DFT results

Task: estimate the MACE-MPA-0 (machine-learned potential) result for neutral antisite Ta on the Rh sublattice ($\mathrm{Ta_{Rh}}$) (next to 12 Rh) in TaRh$_{7}$ (Fm-3m) (Rh-rich case, periodic cell with 32 atoms).
Answer: formation energy -0.29 eV

Q: What does HSE give for a neutral Bi interstitial in Sc10Ga3Bi3 (P-62m) (32-atom cell)?
A: The density of states within about 0.4 eV of the Fermi level is 0.567 states/eV per atom.

Q: What does r²SCAN give for a slab cut parallel to the (11-20) plane of MgCN$_{2}$ (thickness of about 8 Å, with substitution of the outermost Mg by Cd)?
A: The ionization energy is 5.20 eV.

Task: estimate the rMS-RPBEl result for an Au atom occupying a Cd lattice site ($\mathrm{Au_{Cd}}$) in Cd$_{2}$GeAs$_{4}$ (Pnma) (substituted fraction x = 1/8) (remark: doubtful: it includes the strain energy of another functional's geometry).
Answer: substitution energy 0.44 eV

Task: estimate the mBEEF result for a slab cut parallel to the (010) plane of Y$_{6}$C$_{2}$NTe$_{3}$ (t$_{film}$ ≈ 11 Å, surface ∥ parent {11-20}_hex, Se replacing the outermost Te).
Answer: work function 3.11 eV

Task: estimate the SCAN+rVV10 result for TmIn$_{3}$ (Pm-3m).
Answer: density of states within about 0.2 eV of the Fermi level 1.989 states/eV per atom, mean Fermi velocity 1.996 10⁵ m/s, spin polarisation near the Fermi level -79.94 % and largest spin moment on one atom 1.447 μB

Task: estimate the PBEsol+DMFT result for the (110) surface of In2V2O7 (C2/m) (5.1 Å film).
Answer: computed band gap 0.00 eV

Task: estimate the r²SCAN result for RbSrCl3(001) surface (No. 62) (11.4 Å film).
Answer: ionization energy 7.06 eV

Q: What does DFT-LDA give for BaSbAsO$_{6}$ (P312)?
A: The computed band gap is 3.12 eV.

Task: estimate the MACE-MPA-0 (machine-learned potential) result for the (11-20) surface plane of IrCo$_{3}$ (P-6m2) (thickness t = 3.9 Å).
Answer: surface energy 2.51 J/m²

Task: estimate the GGA-PBEsol result for Nb$_{4}$Co$_{3}$RuAl$_{2}$ (C2).
Answer: volume 14.6 Å³ per atom

Task: estimate the DFT-LDA result for the (1 1 1) surface plane of Hf$_{3}$Si (Pm-3m) (thickness t = 12.2 Å) (remark: doubtful: it includes the strain energy of another functional's geometry).
Answer: surface energy 1.85 J/m²

Task: estimate the HSE12s result for the (0 1 0) surface plane of cementite-type Cr$_{3}$C (thickness t = 13.2 Å).
Answer: work function 4.44 eV

Q: What does HSE give for Lu2S3O (Cm)?
A: The bulk modulus is 80 GPa.

Q: What does N12-SX give for the (1 0 0) surface plane of In$_{4}$AlAs$_{5}$ (I-4) (thickness t = 9.5 Å)?
A: The computed band gap is 1.40 eV.

Task: estimate the BEEF-vdW result for a Ta atom occupying a Ca lattice site ($\mathrm{Ta_{Ca}}$) (11-fold site) in Ca$_{2}$CuGe$_{2}$ (C2/m) (substituted fraction x = 1/12) (remark: doubtful: it includes the strain energy of another functional's geometry).
Answer: substitution energy 2.47 eV

Q: What does r²SCAN+SOC give for a neutral vacant Sn site ($\mathrm{Va_{Sn}}$) in Sc$_{2}$Zn$_{2}$Sn (P4/mbm) (cell size N$_{atoms}$ = 30)?
A: The density of states within about 0.4 eV of the Fermi level is 0.535 states/eV per atom.

Task: estimate the GGA-PBEsol result for Mg$_{3}$MnSn$_{2}$Br$_{18}$ (P-1) (remark: doubtful: it relaxed to a cell whose proportions differ from the given one's by over 8%).
Answer: magnetic moment 0.12 μB per atom

Q: What does r²SCAN give for Cs2RuF2I3Br (Fmm2)?
A: The computed band gap is 0.93 eV.

Q: What does r²SCAN give for a slab cut parallel to the (110) plane of Rh$_{4}$Pt$_{5}$ (thickness ≈ 12 Å, indexed as {100} in the underlying cubic cell, Ni substituted for the outermost Pt) (remark: doubtful)?
A: The work function is 4.65 eV.

Task: estimate the HSE result for Sc$_{4}$GaAl$_{3}$N$_{8}$ (Cm).
Answer: computed widest gap near the Fermi level 3.814 eV and computed gap between filled and empty levels 3.814 eV

Task: estimate the r²SCAN result for a Pt atom occupying a Pd lattice site ($\mathrm{Pt_{Pd}}$) (site 1 of 3) in La$_{2}$Pd$_{3}$Si$_{3}$ (Pmmn) (substituted fraction x = 1/12).
Answer: substitution energy -0.45 eV

Q: What does SevenNet-l3i5 (machine-learned potential) give for the (0 0 1) surface plane of NaCrF$_{6}$ (Fm-3m) (thickness t = 4.1 Å)?
A: The surface energy is 0.12 J/m².

Q: What does HSE give for MnCu$_{4}$In (P6$_{3}$mc) (remark: doubtful: it includes the strain energy of another functional's geometry)?
A: The formation energy is -0.08 eV per atom.